DFT results

Calculations on an In atom (neighbours O at 2.02, 2.06, 2.15 and 2.17 Å; H at 2.40 Å; nearest metal In at 3.20 Å; 2.4 Å from the defect) at an O vacancy holding one H (charge 0; as H on metal; the missing O was bonded to 2 In, 1 Ga and 1 Zn; nearest metals Ga at 1.9 Å, In at 2.4 Å, Zn at 2.5 Å, In at 2.6 Å and In at 3.6 Å) in amorphous In-Ga-Zn-O (In:Ga:Zn = 3:2:1) with r2SCAN meta-GGA (remark: a learned potential made the glass; it may ionize in a larger cell; this form is never the stable one in HSE06) yield a net s spin on the atom (in its PAW sphere) of 0.002 electrons, a net p spin on the atom (in its PAW sphere) of 0.005 electrons and a net d spin on the atom (in its PAW sphere) of 0.003 electrons.
With HSE06 on r2SCAN geometries, we obtain for a Ga atom (neighbours O at 1.82, 1.83 and 1.90 Å; H at 2.20 Å; nearest metal Zn at 2.74 Å; 1.72 Å from the defect) with the most spin in its sphere at an O vacancy holding one H (charge 0; as H on metal; the missing O was bonded to 1 In, 2 Ga and 1 Zn; nearest metals Ga at 1.7 Å, In at 1.8 Å, Ga at 2.1 Å, Zn at 2.6 Å and Zn at 3.6 Å) in amorphous In-Ga-Zn-O (In:Ga:Zn = 1:2:1) (remark: a learned potential made the glass; this form is never the stable one in HSE06) a net s spin on the atom (in its PAW sphere) of 0.070 electrons, a net p spin on the atom (in its PAW sphere) of 0.097 electrons and a net d spin on the atom (in its PAW sphere) of 0.014 electrons.
With LAK on r2SCAN geometries, we obtain for a Zn atom (neighbours O at 1.92, 1.98, 2.01, 2.22 and 2.41 Å; nearest metal Ga at 2.93 Å; 2.65 Å from the defect) at interstitial H (charge 0; as H on metal; nearest metals Zn at 1.8 Å, Zn at 1.8 Å, Zn at 2.7 Å, Zn at 2.9 Å and Zn at 2.9 Å) in Ga-Zn-O in the amorphous phase (Ga:Zn at. ratio 1:5) (remark: a learned potential made the glass; this form is never the stable one in HSE06) a net s spin on the atom (in its PAW sphere) of -0.002 electrons, a net p spin on the atom (in its PAW sphere) of -0.003 electrons and a net d spin on the atom (in its PAW sphere) of 0.000 electrons.
Calculations on an O atom (neighbours Ga at 1.82 Å (which has 3 O), Zn at 2.05 Å (4 O), Zn at 2.15 Å (4 O), In at 2.53 Å (5 O); 2.06 Å from the defect) at an O vacancy (charge +1; the missing O was bonded to 2 Ga and 1 Zn; nearest metals Ga at 1.6 Å, Ga at 1.8 Å, Zn at 2.0 Å, Zn at 3.1 Å and Ga at 3.7 Å) in InGaZnO4 (amorphous, low density, 5.24 g/cm³) with LAK on r2SCAN geometries (remark: a learned potential made the glass; this form is never the stable one in HSE06) yield a net s spin on the atom (in its PAW sphere) of 0.005 electrons and a net p spin on the atom (in its PAW sphere) of 0.083 electrons.
Calculations on a Zn atom (neighbours O at 1.88, 1.99, 2.02 and 2.13 Å; nearest metal Zn at 2.79 Å; 4.58 Å from the defect) at an O vacancy (charge +1; the missing O was bonded to 2 In and 1 Zn; nearest metals In at 2.0 Å, Zn at 2.1 Å, In at 2.2 Å, Ga at 3.5 Å and In at 3.5 Å) in amorphous In-Ga-Zn oxide (In:Ga:Zn = 4:2:3) with HSE06 on r2SCAN geometries (remark: a learned potential made the glass; it may ionize in a larger cell; this form is never the stable one in HSE06) yield a net s spin on the atom (in its PAW sphere) of 0.006 electrons, a net p spin on the atom (in its PAW sphere) of 0.004 electrons and a net d spin on the atom (in its PAW sphere) of 0.001 electrons.
Calculations on an O atom (neighbours Ga at 1.91 Å (which has 4 O), Ga at 1.91 Å (4 O), Ga at 1.94 Å (5 O); 2.4 Å from the defect) at an O vacancy holding two H (charge +1; as two H on metals; the missing O was bonded to 1 In and 2 Ga; nearest metals Ga at 1.8 Å, In at 2.4 Å, In at 3.1 Å, Ga at 3.3 Å and Ga at 3.4 Å) in In-Ga-O in the amorphous phase (In:Ga at. ratio 1:2) with LAK on r2SCAN geometries (remark: a learned potential made the glass; this form is never the stable one in HSE06) yield a net s spin on the atom (in its PAW sphere) of 0.003 electrons and a net p spin on the atom (in its PAW sphere) of 0.034 electrons.
With HSE06 on r2SCAN geometries, we obtain for an O atom (neighbours Ga at 1.88 Å (which has 4 O), Zn at 2.01 Å (4 O), Ga at 2.05 Å (6 O), Ga at 2.17 Å (4 O); 2.97 Å from the defect) at an O vacancy holding one H (charge 0; as H on metal; the missing O was bonded to 3 Ga and 1 Zn; nearest metals Ga at 1.6 Å, Ga at 1.9 Å, Ga at 2.3 Å, Zn at 2.7 Å and Ga at 3.4 Å) in amorphous Ga-Zn oxide (Ga:Zn = 5:1) (remark: a learned potential made the glass; this form is never the stable one in HSE06) a net s spin on the atom (in its PAW sphere) of 0.004 electrons and a net p spin on the atom (in its PAW sphere) of 0.036 electrons.
With r2SCAN meta-GGA, we obtain for an In atom (neighbours O at 2.10, 2.12, 2.22, 2.23, 2.31 and 2.46 Å; nearest metal Zn at 3.14 Å; 4.61 Å from the defect) at interstitial H (charge 0; as H on metal; nearest metals Zn at 1.9 Å, Zn at 2.8 Å, Zn at 3.0 Å, In at 3.0 Å and In at 3.1 Å) in In-Zn-O in the amorphous phase (In:Zn at. ratio 5:1) (remark: a learned potential made the glass; this form is never the stable one in HSE06) a net s spin on the atom (in its PAW sphere) of 0.002 electrons, a net p spin on the atom (in its PAW sphere) of 0.003 electrons and a net d spin on the atom (in its PAW sphere) of 0.002 electrons.